| Crystal | System | Theory | Remark | Imaginary vibrational frequency of O in the fixed host (lowest of three modes) [cm⁻¹] | Frequency of the second-lowest of the three oxygen vibrational modes with the host held fixed [cm⁻¹] | Highest of the three local vibrational mode (LVM) frequencies of O in the frozen host [cm⁻¹] |
|---|---|---|---|---|---|---|
| additional O atom in a-W4N | in one cell, at the highest saddle of the easiest endless path, with nearby atoms W 1.93, W 1.95, W 2.16, W 2.19 Å away | r2SCAN meta-GGA | a learned potential made the glass | 132 | 392 | 780 |
| additional O atom in a-Ta2N | one supercell, highest-energy transition state of the easiest percolating path, with Ta atoms at 1.95, 2.00 and 2.00 Å | r2SCAN meta-GGA | a learned potential made the glass | 233 | 607 | 690 |